DFT results

bulk SnF4 (space group I4/mmm), etch reaction SnF4(s) + CH4(g) → SnF3(CH3)(g) + HF(g) by HSE06-D3(BJ)//r2SCAN+rVV10 (remark: only r2SCAN+rVV10 has a lab check's verdict) => overall ΔE per removed atom 1.90 eV
non-crystalline HfO₂ with 6.7 F atoms per square nanometre, reaction Hf* + 4 F* + 4 H2(g) → Hf vacancy + HfH4(g) + 4 HF(g) at a top Hf atom (originally bonded to 5 F and 1 O), in-plane supercell area: 1.19 nm2 by rev-vdW-DF2//r2SCAN+rVV10 (remark: r2SCAN+rVV10 missed its lab check on which materials etch; one patch of a glass that a learned potential made; the surface is metastable, as it has a lower form) => overall ΔE per removed atom 12.82 eV
fluorinated alpha-Al₂O₃(0001), 10.2 F/nm², reaction Al* + 3 F* + 2 CH3OH(g) → Al vacancy + AlF(OCH3)2(g) + 2 HF(g) at a top Al atom (originally bonded to 3 F and 3 O), for a reconstructed variant of the surface, lateral cell area 1.37 nm² by HSE06-D3(BJ)//r2SCAN+rVV10 (remark: r2SCAN+rVV10 missed its lab check on which materials etch; the starting site has a lower form; the surface has many rebuilt forms, and lower ones may exist) => overall ΔE per removed atom 5.49 eV
bulk ZrF4 (space group C2/c), etch reaction ZrF4(s) + Hhfac(g) → ZrF3(hfac)(g) + HF(g) by HSE06-D3(BJ)//r2SCAN+rVV10 (remark: only r2SCAN+rVV10 has a lab check's verdict) => overall ΔE per removed atom 2.22 eV
α-AlF₃ (112̄0) surface, reaction Al* + 3 F* + 3 CH4(g) → Al vacancy + Al(CH3)3(g) + 3 HF(g) at a top Al atom (originally bonded to 5 F), in-plane supercell area: 1.39 nm2 by r2SCAN+rVV10 (remark: this method missed its lab check on which materials etch) => overall ΔE per removed atom 10.25 eV
AlOF in the amorphous phase, reaction Al* + 3 F* + 3 SiH4(g) → Al vacancy + AlH3(g) + 3 SiH3F(g) at a top Al atom (originally bonded to 4 F and 2 O), for a reconstructed variant of the surface, lateral cell area 1.39 nm² by ωB97M-V//r2SCAN+rVV10 (remark: r2SCAN+rVV10 missed its lab check on which materials etch; one site of one small amorphous model) => overall ΔE per removed atom 7.14 eV
ZnF₂(110) slab, reaction Zn* + 2 F* + 2 Al(CH3)3(g) → Zn vacancy + Zn(CH3)2(g) + 2 AlF(CH3)2(g) at a top Zn atom (originally bonded to 5 F), in-plane supercell area: 1.65 nm2 by r2SCAN+rVV10 (remark: this method missed its lab check on which materials etch) => overall ΔE per removed atom 1.49 eV
LaF3(0001), reaction La* + 3 F* + SiBr4(g) → La vacancy + LaF2Br(g) + SiFBr3(g) at a top La atom (originally bonded to 9 F), 1.33 nm² cell by ωB97M-V//r2SCAN+rVV10 (remark: r2SCAN+rVV10 missed its lab check on which materials etch) => overall ΔE per removed atom 5.88 eV